DFT results

crystal  system  theory  remark  BE(N 1s) relative to E_vac of the surface prior to adsorption (single-line experimental calibration) [eV]
hydroxylated monoclinic HfO2(-111), with 2.3 terminal OH and 2.3 bridging OH per nm²  N atom (in C6H16HfN2; bonded to 2 C and Hf) of the adsorbed product of the step O-H* + O-Hf(NEtMe)3* → (O)2Hf(NEtMe)2* + HNEtMe (earlier: Hf(NEtMe)4 binds at O-H and loses NEtMe as HNEtMe), coverage 0.76 per nm²  HSE06 ΔSCF on r²SCAN+rVV10 geometries  its lab check passed, but had no case like this; the product may have lower forms  402.68